First-principles data

When the Al vacancy in α-aluminium oxide (charge 0, spin 3/2, about C3 symmetry, nucleus: Al with 6 O at 1.84 to 1.99 Å, 1.87 Å from the atom with the most spin, mean of 3 alike) is calculated with hybrid DFT (HSE06) (remark: the ground state is unsure; the isotropic part lacks core polarization), the isotropic hyperfine parameter a for ²⁷Al is -6.63 MHz and the ²⁷Al anisotropic hyperfine constant b (A∥ = a + 2b) is 0.43 MHz.